Computed values

Compound; Symmetry; Case; Theory; Result
ordered In0.2Ga0.8N; R3m; +1.5% [11-20]/[1-100] shear strain; GFN1-xTB (tight binding); "energy relative to the unstrained cell 0.491 meV/atom; shear stress 0.767 GPa"
Ti2NbVN4; R3m; +1.5% biaxial strain parallel to (10-10); GFN1-xTB (tight binding); "energy relative to the unstrained cell 4.300 meV/atom; mean in-plane stress, positive in tension 4.907 GPa"
Si2N2O; Cmc21; +2.4% uniaxial strain along [010]; GGA-PBE; "energy relative to the unstrained cell 4.712 meV/atom; uniaxial stress, positive in tension 5.379 GPa"
V6SnSb; Pm-3; -2% biaxial strain in the (110) plane; PET-OMat-S (machine-learned potential); "energy relative to the unstrained cell 8.361 meV/atom; mean in-plane stress, positive in tension -4.631 GPa"
C; -; sheet, +3.2% biaxial strain in its plane; SCAN; "energy relative to the unstrained cell 65.75 meV/atom; mean in-plane stress, positive in tension 11.91 N/m"
Ti2CN; R-3m; +2% biaxial strain parallel to (0001); PET-OMAD-S (machine-learned potential); "energy relative to the unstrained cell 11.91 meV/atom; mean in-plane stress, positive in tension 9.629 GPa"
Pb7S6Se; C2/m; -1% uniaxial strain along [001]; r2SCAN meta-GGA; "energy relative to the unstrained cell 0.452 meV/atom; uniaxial stress, positive in tension -0.528 GPa"
stannite Cu2ZnGeTe4; -; uniaxial strain ε = +3% along [001]; r2SCAN meta-GGA; "energy relative to the unstrained cell 3.634 meV/atom; uniaxial stress, positive in tension 1.434 GPa"